Computed values

With DFT (r2SCAN), we obtain for tetragonal WSi2 (tungsten silicide) (I4/mmm) (C11b structure, uniaxial compression along [001], all other stress components relaxed) (remark: past the first instability in r2SCAN) a distance between the Si-Si neighbours that the load stretches most (at 30% compressive strain) of 2.703 Å. With DFT (r2SCAN), we obtain for an ordered alloy with Zn substituting for 1 of 16 Si atoms in Si (Fd-3m) (charge-neutral Si15Zn cell with F-43m symmetry, under [111] uniaxial tensile stress, remaining stresses zero) a distance between the Si-Si neighbours that the load stretches most (at 12.5% tensile strain) of 2.597 Å, a distance between the Si-Si neighbours that the load stretches most (at 15% tensile strain) of 2.669 Å, a distance between the Si-Si neighbours that the load stretches most (at 17.5% tensile strain) of 2.755 Å, a distance between the Si-Si neighbours that the load stretches most (at 20% tensile strain) of 2.868 Å and a distance between the Si-Si neighbours that the load stretches most (at 22.5% tensile strain) of 3.004 Å. With DFT (r2SCAN), we obtain for cubic CoSi2 (cobalt silicide) (Fm-3m) (cubic fluorite phase, [221] tensile loading, zero lateral and shear stresses) a distance between the Si-Si neighbours that the load stretches most (at 10% tensile strain) of 2.925 Å and a distance between the Si-Si neighbours that the load stretches most (at 12.5% tensile strain) of 2.982 Å. Calculations on orthorhombic TiSi2 (titanium silicide) (Fddd) (structure type C54, axis convention c > a > b, tensile axis [110], other σij = 0) with DFT (r2SCAN) yield a distance between the Si-Si neighbours that the load stretches most (at 16.2% tensile strain) of 3.403 Å and a distance between the Si-Si neighbours that the load stretches most (at 17.5% tensile strain) of 3.578 Å. With DFT (r2SCAN), we obtain for tetragonal MoSi2 (molybdenum silicide) (I4/mmm) (C11b structure, (110)[1-11] shear superimposed on a constant hydrostatic tensile stress of 2 GPa, other stress components relaxed, stress and strain relative to the hydrostatic state) a distance between the Si-Si neighbours that the load stretches most (at 17.5% shear strain) of 2.886 Å, a distance between the Si-Si neighbours that the load stretches most (at 21% shear strain) of 2.938 Å, a distance between the Si-Si neighbours that the load stretches most (at 24.5% shear strain) of 2.990 Å, a distance between the Si-Si neighbours that the load stretches most (at 28% shear strain) of 3.038 Å and a distance between the Si-Si neighbours that the load stretches most (at 31.5% shear strain) of 3.075 Å.